| compound | symmetry | method | remark | E_f [eV atom⁻¹] |
|---|---|---|---|---|
| Lu1 S2 | C2/m, no. 12 | HSE06 hybrid DFT | - | -1.87 |
| Cl3 In1 K1 | R3̄, no. 148 | SevenNet-l3i5 (machine-learned potential) | - | -1.47 |
| Al2 Mn2 Si1 | P3̄m1, no. 164 | mBEEF | - | -0.17 |
| Au8 Ni1 | I4/mmm, no. 139 | MACE-MPA-0 (machine-learned potential) | - | 0.04 |
| Ag2 Te3 | Fdd2, no. 43 | PBEsol+D3 | doubtful: it includes the strain energy of another functional's geometry | 0.10 |
| Al1 Pd3 | Fm3̄m, no. 225 | RPA@r2SCAN | - | -0.60 |
| Hg4 La3 Zn2 | C2/m, no. 12 | SevenNet-0 (machine-learned potential) | - | -0.46 |
| YNbCN | P-6m2 | vdW-DF3-opt2 | - | -1.05 |
| CaLaInSn | Amm2 | SG4 | - | -0.66 |
| Ge1 Te1 U1 | I4/mmm, no. 139 | HSE06 hybrid DFT | - | -1.00 |
| Al4B3Sb3As4 | R3m | r2SCAN meta-GGA | - | -0.04 |
| La1 Na2 O4 Y1 | P2/m, no. 10 | DFT (PBEsol) | - | -2.78 |
| Pb2 Y1 Zn1 | P4/nmm, no. 129 | r2SCAN-L | doubtful: it includes the strain energy of another functional's geometry | -0.29 |
| Co1 Cu1 La2 Mg1 | P4/mmm, no. 123 | HSE06 hybrid DFT | doubtful: it includes the strain energy of another functional's geometry | 0.09 |
| Hf2Pb2C | R-3m | DFT-LDA | - | -0.50 |
| Ca1 Ga6 Pt1 | P4/mmm, no. 123 | MACE-MPA-0 (machine-learned potential) | - | -0.47 |